DFT results

AlBN2 (P21)
functional: r2SCAN
formation energy: -1.4 eV per atom

Al<sub>2</sub>BeGe<sub>2</sub>As<sub>4</sub> (R-3m)
functional: r2SCAN+rVV10
density: 4.49 g/cm³
energy above competing phases: 315 meV/atom
cohesive energy: 3.59 eV/atom
states at Fermi level: 0.13 per eV per atom

elpasolite FeKCs<sub>2</sub>F<sub>6</sub>
functional: r2SCAN+U
remark: the magnetic order is undecided
largest atomic moment: 4.10 μB
magnetisation: 0.32 T
lead of parallel spins over the best other order: 0.0 meV per magnetic atom

In2IrO6 (P312)
functional: r2SCAN
formation energy: -1.2 eV per atom

Be<sub>5</sub>Zn<sub>7</sub>Si<sub>6</sub>O<sub>24</sub> (P1)
functional: HSE06
formation energy: -2.5 eV per atom

Pb2HfO4 (Pbam)
functional: r2SCAN+rVV10
magnetic moment: 0.0 μB per atom

MnCuY<sub>2</sub>O<sub>5</sub> (Pmn2<sub>1</sub>), start: r²SCAN
functional: spin-polarised G0W0@r2SCAN (with r2SCAN+U's spin-orbit coupling added)
band gap by G0W0 from r2SCAN with spin-orbit coupling: 1.88 eV
splitting of the conduction edge between the spins by G0W0 from r2SCAN with spin-orbit coupling: 0.00 eV
margin from the conduction edge up to the lowest empty d level by G0W0 from r2SCAN with spin-orbit coupling: 0.00 eV

PtGeSe (Pmn21)
functional: r2SCAN+rVV10
magnetic moment: 0.0 μB per atom